| crystal | space group | system | theory | remark | result |
|---|---|---|---|---|---|
| tetragonal LiMgHf | P4/nmm, No. 129 | - | r²SCAN | - | E_form -0.01 eV/atom |
| cubic Nb2Ru6B(331) surface | Fm-3m, No. 225 | - | r²SCAN | - | surface energy 2.96 J m-2 |
| BiP2O6 | Ccce | - | r²SCAN+rVV10 | - | average volume per atom 15.6 Å³ per atom |
| tetragonal SrHfTi2O7 | I-4m2, No. 119 | gap: G0W0 | derived from HSE06, and from the Bethe-Salpeter equation (on r²SCAN's bands, from G0W0's gap), with any spin-orbit correction | - | first bright exciton energy with spin-orbit correction 3.79 eV |
| rhombohedral YAl3(BO3)3(OH)3 | R3, No. 146 | wavelength: 1064 | crystal optics for second-harmonic generation (r²SCAN+rVV10's bands, shifted to HSE06's gap) | - | spatial walk-off in the optimum phase-matching direction for SHG of 1064 nm light 2.0 deg; birefringence Δn at 1064 nm 0.061; shortest phase-matching SHG output wavelength 242 nm |
| Y3Ni2B2N3 | I4/mmm | - | r²SCAN | - | E_form -1.36 eV/atom |
| InSn2TeSe2 | Imm2 | (010) surface | r²SCAN | - | surface energy 0.12 J m-2 |
| AgZn4Pd2AuO8 | Pmmm | (021) surface | r²SCAN | - | work function φ 5.17 eV |
| orthorhombic AlTeBr | Pnnm, No. 58 | - | r²SCAN+rVV10 | - | compression modulus 19 GPa |
| CaHf6TiCo6PtSb7As | R3m | - | r²SCAN | - | compression modulus 120 GPa |
| rhombohedral Sc3RhO6 | R-3, No. 148 | - | r²SCAN | - | average volume per atom 11.6 Å³ per atom |
| ε-gallium monoselenide | - | - | r²SCAN with independent particles and HSE06's gap, where absorption reaches 1 per μm | by direct transitions alone, 0.33 eV above the indirect gap | photon energy at α = 1 × 10⁴ cm⁻¹ 2.01 eV |
| Ir3Si2 | R-3c | - | r²SCAN | - | average volume per atom 14.3 Å³ per atom |
| trigonal Ca2PtInGaAs3 | P3m1, No. 156 | - | r²SCAN+rVV10 | - | compression modulus 68 GPa |
| Zr4TeS11 | Pm | - | r²SCAN+rVV10 | - | mass density 4.06 g/cc; energy above the convex hull of competing phases 27 meV per atom; crystal binding energy relative to isolated atoms 5.16 eV/atom |
| GaSiSb | P41212 | (110) surface | r²SCAN | may be polar | surface energy 0.83 J m-2 |